## FeGeO$_{3}$ [C2/c, #15]
LDA results
theoretical bandgap energy: 0.00 eV

## rock-salt BaTe [Fm-3m]
GW (G0W0 from PBE) results
theoretical bandgap energy: 2.48 eV

## Ti$_{3}$VO$_{8}$ [Cmmm, #65], +1.2% biaxial strain in the (100) plane
PBEsol results
theoretical bandgap energy: 0.00 eV

## BiAl3O6 [R3]
r²SCANh results
theoretical bandgap energy: 3.82 eV

## ordered Hf$_{0.25}$Zr$_{0.75}$O$_{2}$ [P$\bar{4}$m2, #115], +1.6% biaxial strain in the (110) plane
HSE06@PBE results
theoretical bandgap energy: 6.13 eV

## ordered In$_{0.5}$Al$_{0.5}$Sb [P3m1, #156], -1% uniaxial strain along [11-20]
LDA results
theoretical bandgap energy: 0.48 eV

## Si$_{4}$C [C2/m, #12]
PBE results
theoretical bandgap energy: 0.00 eV
expt.: Si0.8C0.2 (alloy, amorphous): band gap = 2.0 eV (film, plasma-deposited from SiH4 and C2H4)

## MgY2O4 [I4/mmm], at 4 GPa
PBEsol results
theoretical bandgap energy: 3.06 eV

## ZrTi$_{2}$GeO$_{8}$ [P2, #3]
GLLB-SC results
theoretical bandgap energy: 4.94 eV

## příbramite (CuSbSe2) [Pnma]
PBE+D3(BJ) results
theoretical bandgap energy: 0.60 eV
expt.: optical gap = 1.05 eV

## Ba$_{2}$PCl [R$\bar{3}$m, #166], +1.5% uniaxial strain along [1-100]
PBE results
theoretical bandgap energy: 0.98 eV

## W2SeTe3 [P3m1], P3m1 order with 7% unlike pairs
HSE06 results
theoretical bandgap energy: 1.19 eV

## TiSi$_{3}$C$_{4}$ [Pm, #6], at 3 GPa
PBEsol results
theoretical bandgap energy: 0.00 eV

## ordered Sn$_{0.5}$Si$_{0.5}$O$_{2}$ [P2, #3], +2% uniaxial strain along [010]
AM05 results
theoretical bandgap energy: 2.30 eV

## GeSe, two-dimensional (2D) nanosheet
WC results
theoretical bandgap energy: 2.24 eV

## LuZrNO$_{2}$ [Pmma, #51]
PBE results
theoretical bandgap energy: 0.94 eV